Simulation summary

Hf2TiMoSi4 [Pmmm]; PBE; density of states N(E) averaged over approximately EF ± 0.2 eV 0.627 states/eV per atom
InCu [P-6m2], same cell size and shape as AgIn; PBE; density of states N(E) averaged over approximately EF ± 0.2 eV 0.372 states/eV per atom; average Fermi velocity 9.848 10⁵ m/s